Computed values

| compound | system | method | remark | result |
|---|---|---|---|---|
| Cl diffusion along the coincidence interface of Rh(111) with two sheets of graphene | matched at 13:16 surface cells, rotated by 13.9°, graphene strained by -1.6% and -1.6% | r2SCAN+rVV10 | the same calculation in r2SCAN missed its lab check; an idealized interface | migration barrier of the Cl_Rh–V_Rh complex in the [$\bar{1}$01] direction 1.37 eV; migration barrier of the Cl_Rh–V_Rh complex in the [1$\bar{2}$1] direction 1.37 eV; E$_m$ of the Cl interstitial/interstitialcy along [$\bar{1}$01] 0.70 eV; E$_m$ of the Cl interstitial/interstitialcy along [1$\bar{2}$1] 0.70 eV |
| Cl diffusion along the Σ7 (321)[-111] symmetric tilt grain boundary in fcc Rh | - | GGA-PBEsol | the same calculation in r2SCAN missed its lab check | migration barrier of the Cl_Rh–V_Rh complex in the [$\bar{1}$11] direction 1.61 eV; migration barrier of the Cl_Rh–V_Rh complex in the [1$\bar{4}$5] direction 1.71 eV; E$_m$ of the Cl interstitial/interstitialcy along [$\bar{1}$11] 1.27 eV; E$_m$ of the Cl interstitial/interstitialcy along [1$\bar{4}$5] 1.27 eV |